Calculated properties

When the O atom (of those within 4 Å) whose 1s level changes most at an O vacancy (charge 0) in amorphous InGaZnO4 is calculated with r2SCAN ΔSCF (remark: not checked against measurements; a learned potential made the glass; some sites may ionize in a larger cell; some sites include a lasting rearrangement of the glass), the relative O 1s binding energy (O mean in the defect-free film set to zero), mean across the 6 sites with 2 In + 1 Ga coordination is -0.38 eV, the mean shift in O 1s core-electron binding energy (ΔCEBE) across the 8 sites whose first coordination shell is 2 In, 1 Ga and 1 Zn, measured from the O average in the defect-free film is 0.24 eV, the relative O 1s binding energy (O mean in the defect-free film set to zero), mean across the 3 sites with 2 In + 2 Zn coordination is -0.53 eV, the relative O 1s binding energy (O mean in the defect-free film set to zero), mean across the 3 sites with 3 In + 1 Ga coordination is -0.33 eV, the relative O 1s binding energy (O mean in the defect-free film set to zero), mean across the 4 sites with 1 In + 2 Ga coordination is -0.12 eV and the mean shift in O 1s core-electron binding energy (ΔCEBE) across the 7 sites whose first coordination shell is 1 In, 1 Ga and 1 Zn, measured from the O average in the defect-free film is -0.06 eV.